Simulation summary

Compound & Case & Functional & Remark & Result \\
\hline
amorphous HfO2 with 6.7 OH per nm² & reaction O-H* + Hf(MeCp)2Me(OMe) → O-Hf(MeCp)2Me* + MeOH (Hf(MeCp)2Me(OMe) = methoxo(methyl)bis(methylcyclopentadienyl)hafnium) at a full inhibitor layer of butanethiol (bound by BuSH + OH* → C4H9S* + H2O; 3.3 per nm²), 1.19 nm² cell, gas at 10 Pa & transition-state theory on HSE06-D3(BJ)//r²SCAN+rVV10 & not checked against measurements; a surface atom is drawn up, over an unknown barrier; an unconfirmed saddle; one patch of a glass that a learned potential made; with estimated vibrations & log10 of the rate constant of the reaction from the adsorbed state in s⁻¹ (250 °C) -6.0 \\
bare Ru(0001) & reaction HfCp(NMe2)3 → Hf(C5H5)(NMe2)2* + NMe2* (HfCp(NMe2)3 = (cyclopentadienyl)tris(dimethylamido)hafnium) at a full inhibitor layer of butanal (bound by butanal → C4H7O* + ½ H2; 3.8 per nm²), less one molecule per cell,, 1.57 nm² cell, gas at 10 Pa & transition-state theory on optB88-vdW//r²SCAN+rVV10 & not checked against measurements; from a constrained structure, not a true saddle; the inhibitors move aside, over an unknown barrier; the top may be a constrained point on the way into the layer; with estimated vibrations & log10 of the rate constant of the reaction from the adsorbed state in s⁻¹ (250 °C) -1.1 \\
amorphous Si$_3$N$_4$ with surface densities of 4.3 NH$_2$ and 4.3 NH per nm² & reaction [C2H3O2]* + HfCl4 → Cl* + [C2H3O2]HfCl3 at a full inhibitor layer of acetic acid (bound by AcOH + NH2* → C2H3O2* + NH3; 4.3 per nm²), 10 Pa gas pressure, 1.16 nm² cell & transition-state theory on ωB97M-V//r²SCAN+rVV10 & not checked against measurements; its edge-sharing tetrahedra may be unusually reactive; one patch of a glass that a learned potential made; the slab has a lower form; with estimated vibrations & log10 of the rate constant of the reaction from the adsorbed state in s⁻¹ (250 °C) -14.6 \\
amorphous SiO2 with 4.1 OH per nm² & reaction O-H* + Ru(EtCp)(NC4H4) → O-Ru(NC4H4)* + EtCpH (Ru(EtCp)(NC4H4) = (ethylcyclopentadienyl)(pyrrolyl)ruthenium), 1.45 nm² cell, gas at 10 Pa & transition-state theory on optB88-vdW//r²SCAN+rVV10 & r2SCAN+rVV10 missed its lab check on sticking probabilities; a lower path may exist; one patch of a glass that a learned potential made; the adsorbed and transition states count from slightly different forms of the surface; the reference surface relaxed to a lower form; the slab has a lower form; with estimated vibrations & log10 of the rate constant of the reaction from the adsorbed state in s⁻¹ (250 °C) -3.8 \\
bare Mo(110) surface & reaction MoCl5 → MoCl5* (between the inhibitors) at a full inhibitor layer of butylamine (bound by BuNH2 → C4H10N* + ½ H2; 5.9 per nm²), 10 Pa gas pressure, 1.54 nm² cell & transition-state theory on optB88-vdW//r²SCAN+rVV10 & not checked against measurements; each molecule is taken to wait as the bound ion; from a constrained structure, not a true saddle; the adsorbed precursor is ionized, so this holds only at about one per cell; the inhibitors move aside, over an unknown barrier; the top may be a constrained point on the way into the layer; with estimated vibrations & log10 of the rate constant of the reaction from the adsorbed state in s⁻¹ (400 °C) -6.6 \\
non-crystalline Al$_2$O$_3$ with 7.2 surface OH groups per square nanometer & reaction HBpin → B(pin)* + H* (HBpin = pinacolborane), 10 Pa gas pressure, 1.11 nm² cell & transition-state theory on ωB97M-V//r²SCAN+rVV10 & r2SCAN+rVV10 missed its lab check on sticking probabilities; includes a surface proton's move; one patch of a glass that a learned potential made; the slab has a lower form; with estimated vibrations & log10 of the rate constant of the reaction from the adsorbed state in s⁻¹ (250 °C) 5.0 \\
amorphous MoO$_3$, OH coverage 4.1 nm⁻² (native MoOx model) & reaction AcOH → OAc* + H* (by O-H scission; AcOH = acetic acid), 10 Pa gas pressure, 1.46 nm² cell & transition-state theory on rev-vdW-DF2//r²SCAN+rVV10 & this method missed its lab check on sticking probabilities; a lower path may exist; one patch of a glass that a learned potential made; with estimated vibrations & log10 of the rate constant of the reaction from the adsorbed state in s⁻¹ (250 °C) 6.3 \\
bare W(110) surface & reaction [C5H7O2]* + Mo(PhEt)2 → [C5H7O2]Mo(PhEt)* + PhEt (Mo(PhEt)2 = bis(ethylbenzene)molybdenum) at a full inhibitor layer of acetylacetone (enol) (bound by Hacac → C5H7O2* + ½ H2; 2.7 per nm²), 10 Pa gas pressure, 1.48 nm² cell & transition-state theory on rev-vdW-DF2//r²SCAN+rVV10 & not checked against measurements; from a constrained structure, not a true saddle; the constraint may raise the top; with estimated vibrations & log10 of the rate constant of the reaction from the adsorbed state in s⁻¹ (250 °C) -21.0 \\
bare Cu(111) surface & reaction HfCp(NMe2)3 → Hf(C5H5)(NMe2)2* + NMe2* (HfCp(NMe2)3 = (cyclopentadienyl)tris(dimethylamido)hafnium) at a full inhibitor layer of pyridine (bound by pyridine → C5H4N* + ½ H2; 4.7 per nm²), less one molecule per cell,, 10 Pa gas pressure, 1.48 nm² cell & transition-state theory on optB88-vdW//r²SCAN+rVV10 & not checked against measurements; from a constrained structure, not a true saddle; with estimated vibrations & log10 of the rate constant of the reaction from the adsorbed state in s⁻¹ (250 °C) -19.3 \\
hydroxylated m-ZrO$_2$($\bar{1}$11) with 4.5 bridging OH/nm² & reaction C6H11* + H2O → C6H12O + H* at a full inhibitor layer of 3-hexyne (bound by hexyne + H* → C6H11*; 3.0 per nm²), 10 Pa gas pressure, 1.33 nm² cell & transition-state theory on rev-vdW-DF2//r²SCAN+rVV10 & r2SCAN+rVV10 missed its lab check on layers' densities and losses; a higher saddle may lie on the way; with estimated vibrations & log10 of the rate constant of the reaction from the adsorbed state in s⁻¹ (250 °C) -12.0 \\
non-crystalline Ta$_2$O$_5$ with 4.7 surface OH groups per square nanometer & reaction [C5H13O2Si]* + Ru(tmm)(CO)3 → [C5H13O2Si]Ru(tmm)(CO)2* + CO (Ru(tmm)(CO)3 = tricarbonyl(trimethylenemethane)ruthenium) at a full inhibitor layer of trimethoxy(propyl)silane (bound by Si(nPr)(OMe)3 + H* → SiC5H13O2* + CH4O; 1.6 per nm²), 10 Pa gas pressure, 1.27 nm² cell & transition-state theory on ωB97M-V//r²SCAN+rVV10 & not checked against measurements; an unconfirmed saddle; one patch of a glass that a learned potential made; the slab has a lower form; with estimated vibrations & log10 of the rate constant of the reaction from the adsorbed state in s⁻¹ (250 °C) -3.2 \\
clean NiSi(010) facet (space group No. 62 in the Pnma setting, shortest lattice vector b) & reaction SiMe3(NMe2) → SiMe3* + NMe2* (SiMe3(NMe2) = (dimethylamino)trimethylsilane), 10 Pa gas pressure, 1.13 nm² cell & transition-state theory on optB88-vdW//r²SCAN+rVV10 & r2SCAN+rVV10 missed its lab check on sticking probabilities; the slab has a lower form & log10 of the rate constant of the reaction from the adsorbed state in s⁻¹ (250 °C) 2.1 \\
a-Si$_2$N$_2$O (NH$_2$: 1.7 nm⁻², OH: 3.4 nm⁻², NH: 3.4 nm⁻²) & reaction N-H* + Ge2H6 → N-GeH2(GeH3)* + H2, 10 Pa gas pressure, 1.18 nm² cell & transition-state theory on ωB97M-V//r²SCAN+rVV10 & r2SCAN+rVV10 missed its lab check on sticking probabilities; its edge-sharing tetrahedra may be unusually reactive; one patch of a glass that a learned potential made; the slab has a lower form; with estimated vibrations & log10 of the rate constant of the reaction from the adsorbed state in s⁻¹ (250 °C) -7.4 \\
non-crystalline TiO$_2$ with 4.1 surface OH groups per square nanometer & reaction O-[C5H13O2Si]* + MoO2Cl2 → O-MoOCl2(O[C5H13O2Si])* at a full inhibitor layer of trimethoxy(propyl)silane (bound by Si(nPr)(OMe)3 + H* → SiC5H13O2* + CH4O; 2.0 per nm²), 10 Pa gas pressure, 1.46 nm² cell & transition-state theory on ωB97M-V//r²SCAN+rVV10 & not checked against measurements; an unconfirmed saddle; one patch of a glass that a learned potential made; with estimated vibrations & log10 of the rate constant of the reaction from the adsorbed state in s⁻¹ (400 °C) -2.6 \\
Si(100) (2×1) reconstructed surface with every dimer atom capped by one Cl & reaction SiH4 → SiH3* + H* (opening one of the surface's Si-Si bonds), 10 Pa gas pressure, 1.18 nm² cell & transition-state theory on rev-vdW-DF2//r²SCAN+rVV10 & this method missed its lab check on sticking probabilities; with estimated vibrations & log10 of the rate constant of the reaction from the adsorbed state in s⁻¹ (250 °C) -10.7 \\
clean TiN(100) & reaction Ru(tmm)(CO)3 → Ru(tmm)(CO)2* + CO* (Ru(tmm)(CO)3 = tricarbonyl(trimethylenemethane)ruthenium) at a full inhibitor layer of ethanethiol (bound by EtSH → C2H5S* + ½ H2; 5.0 per nm²), 10 Pa gas pressure, 1.78 nm² cell & transition-state theory on rev-vdW-DF2//r²SCAN+rVV10 & not checked against measurements; a higher saddle may lie on the way; from a constrained structure, not a true saddle; its electronic state is in doubt; with estimated vibrations & log10 of the rate constant of the reaction from the adsorbed state in s⁻¹ (250 °C) -7.1 \\